compound, space group, system, functional, remark, "classical h⁺ capture barrier (CCD curve crossing, q_initial = +4) [eV]", hole capture barrier from Marcus theory (initial charge state +4) [eV]
monoclinic HfO2, P21/c, "P on O's site, on the O site with 3 Hf neighbours at a mean 2.08 Å, net spin 0 μB at charge +5 and 1 μB at charge +4, in a metastable form at charge +4", HISS, "it has rearranged away from the named sites; one charge is never the lowest (negative U); an unsure charge correction; the host also self-traps holes; such barriers missed their lab check, and real ones can be far lower", 0.20, 0.32